Calculated properties

SbAs$_{3}$Te$_{6}$ in Cm, (401) surface plane | r2SCAN | surface formation energy: 0.08 J/m2
Mn$_{5}$Co in Cmmm, (010) surface plane | r2SCAN | surface formation energy: 1.63 J/m2
HoHfB$_{4}$ in P6/mmm, (0001) surface plane | r2SCAN | surface formation energy: 2.95 J/m2
Zr$_{5}$In$_{2}$C$_{3}$ in R$\bar{3}$m, (01$\bar{1}$2) surface plane | r2SCAN | surface formation energy: 1.81 J/m2
Ni$_{3}$O(OH)$_{4}$ in Pnma, (001) surface plane | r²SCAN+U | surface formation energy: 0.38 J/m2
ScHf$_{5}$Si$_{4}$ in Amm2, (012) surface plane | r2SCAN | surface formation energy: 2.18 J/m2
TlPbCuAs2S5 in P-1, (112) surface | r²SCAN+rVV10 | surface formation energy: 0.37 J/m2
Mn$_{2}$FeAl$_{3}$ in P4/mmm, (001) surface plane | r2SCAN | surface formation energy: 2.25 J/m2
Ti$_{2}$MoIr in Fm$\bar{3}$m, (311) surface plane | r2SCAN | surface formation energy: 2.70 J/m2
Er$_{2}$ZnGe$_{4}$ in Amm2, (102) surface plane | r²SCAN+rVV10 | surface formation energy: 0.97 J/m2
CsTlMnCl4 in P4/nmm, (111) surface | r²SCAN+U | surface formation energy: 0.21 J/m2
Fe$_{5}$Ge$_{2}$B in I4/mcm, (101) surface plane | r2SCAN | surface formation energy: 1.34 J/m2
Ta$_{2}$Co$_{3}$Si in P6$_{3}$/mmc, (20$\bar{2}$1) surface plane | r2SCAN | surface formation energy: 2.85 J/m2
MoCr$_{2}$ in Fd$\bar{3}$m, (311) surface plane, NM calculation | r²SCAN+rVV10 | surface formation energy: 3.58 J/m2
Ca$_{2}$Ni$_{7}$P$_{4}$ in Pmn2$_{1}$, (130) surface plane, NM calculation | r2SCAN | surface formation energy: 1.27 J/m2
Fe$_{6}$IrSi in P4/mmm, (001) surface plane | r2SCAN | surface formation energy: 2.13 J/m2
HgSiN$_{2}$ in Pna2$_{1}$, (100) surface plane | r2SCAN | surface formation energy: 1.29 J/m2
Sc$_{4}$Zn$_{3}$Ga in Im$\bar{3}$m, (211) surface plane | r2SCAN | surface formation energy: 1.56 J/m2
TaNbO$_{4}$ in I4$_{1}$, (110) surface plane | r2SCAN | surface formation energy: 1.13 J/m2
Y$_{10}$Ta$_{4}$O$_{25}$ in Pm, (103) surface plane | r²SCAN+rVV10 (remark: may be polar) | surface formation energy: 1.92 J/m2
Li$_{2}$SnSe$_{3}$ in Cc, (110) surface plane | r²SCAN+rVV10 | surface formation energy: 0.42 J/m2
InAl3As4 in P-43m, (310) surface | r2SCAN | surface formation energy: 0.98 J/m2
Mg$_{3}$ZnS$_{4}$ in Pmn2$_{1}$, (100) surface plane | r2SCAN | surface formation energy: 0.60 J/m2
CuHg$_{2}$BS$_{4}$ in I$\bar{4}$, (100) surface plane | r2SCAN | surface formation energy: 0.35 J/m2
Ba3ScTe5 in P63/mcm, (10-11) surface | r²SCAN+rVV10 | surface formation energy: 0.60 J/m2
TbAlSi2 in P-3m1, (10-12) surface | r2SCAN | surface formation energy: 0.80 J/m2
CuAlTeSe in Cc, (20$\bar{1}$) surface plane | r²SCAN+rVV10 | surface formation energy: 0.55 J/m2
Cr$_{3}$Rh$_{7}$ in Amm2, (102) surface plane | r2SCAN | surface formation energy: 2.34 J/m2
Hf$_{4}$O in Cmce, (011) surface plane | r2SCAN | surface formation energy: 2.18 J/m2
TlGe$_{3}$SbTe$_{5}$ in R3m, (0001) surface plane | r²SCAN+rVV10 | surface formation energy: 0.35 J/m2
Ce$_{3}$Ga in Pm$\bar{3}$m, (100) surface plane | r2SCAN | surface formation energy: 1.01 J/m2
Hf$_{2}$CuGa$_{3}$ in Cm, (11$\bar{2}$) surface plane | r2SCAN | surface formation energy: 1.68 J/m2